Q: What does r2SCAN give for Y2Fe3Al (space group R-3m, #166)?
A: The maximum on-site magnetic moment is 2.59 Bohr magnetons, the volume magnetization μ0M is 0.00 T, the Fermi-level spin polarization magnitude is 0.00 % and the FM stabilisation energy against the most favourable competing order is -82 meV per magnetic atom.

Task: estimate the r²SCAN+U result for Bi7Cu16CrO32 (space group C2).
Answer: maximum on-site magnetic moment 2.39 Bohr magnetons, volume magnetization μ0M 0.00 T and FM stabilisation energy against the most favourable competing order -12 meV per magnetic atom

Task: estimate the r2SCAN result for LiInCr4S8 (space group F-43m, #216).
Answer: maximum on-site magnetic moment 2.78 Bohr magnetons, volume magnetization μ0M 0.53 T and FM stabilisation energy against the most favourable competing order 6 meV per magnetic atom

Task: estimate the r2SCAN result for Ni4PdPt3 (space group P4mm, #99).
Answer: maximum on-site magnetic moment 1.03 Bohr magnetons, volume magnetization μ0M 0.53 T, Fermi-level spin polarization magnitude 61 % and FM stabilisation energy against the most favourable competing order 6 meV per magnetic atom

Task: estimate the r2SCAN result for U2Al (space group C2/m, #12).
Answer: maximum on-site magnetic moment 0.39 Bohr magnetons, volume magnetization μ0M 0.00 T, Fermi-level spin polarization magnitude 0.00 % and FM stabilisation energy against the most favourable competing order -6 meV per magnetic atom

Q: What does r²SCAN+U give for Ca15Cu16FeO32 (space group I4/mmm, #139) (remark: the magnetic order is undecided)?
A: The maximum on-site magnetic moment is 3.65 Bohr magnetons and the volume magnetization μ0M is 0.06 T.

Q: What does r2SCAN give for VPd3 (space group Pm-3m)?
A: The maximum on-site magnetic moment is 1.86 Bohr magnetons, the volume magnetization μ0M is 0.00 T, the Fermi-level spin polarization magnitude is 0.00 % and the FM stabilisation energy against the most favourable competing order is -82 meV per magnetic atom.

Q: What does r²SCAN+rVV10 give for Ag2OsBr6 (space group R-3)?
A: The maximum on-site magnetic moment is 1.14 Bohr magnetons and the volume magnetization μ0M is 0.00 T.